Simulation summary

interfacial N dangling bond backed by three Ga, with H added, in Si₃N₄/GaN(11̄00), z = 1.1 Å into GaN, with z = 0 at interface 2 by DFT (r2SCAN) (remark: one site in one model; shallow levels aren't counted; a lower structure may be missing) => stable charge from the valence band maximum to the conduction band minimum of GaN 0.00 e
C on N's site with added H near the interface of Al2O3 on GaN(0001), 4.1 Å into the GaN from interface 1, the Ga face, (0001), of GaN against Al2O3 by hybrid DFT (HSE06) (remark: one site in one model; shallow levels aren't counted) => stable charge from the valence band maximum to the conduction band minimum of GaN 0.00 e
Si replacing Ga near the interface between pseudomorphic Al₀.₂₅Ga₀.₇₅N and the GaN(0001) substrate, 4.2 Å into the Al0.25Ga0.75N from interface 1, the Ga face, (0001), of GaN against Al0.25Ga0.75N by TASK (remark: one site in one model; shallow levels aren't counted) => stable charge from the valence band maximum to the conduction band minimum of GaN 1 e
O vacancy with added F near the Al₂SiO₅/GaN(0001) interface, 0.8 Å from the Ga-face GaN (0001) interface (interface 1) into the amorphous Al₂SiO₅ by hybrid DFT (HSE06) (remark: one site in one model; shallow levels aren't counted) => stable charge from the valence band maximum to the conduction band minimum of GaN 1 e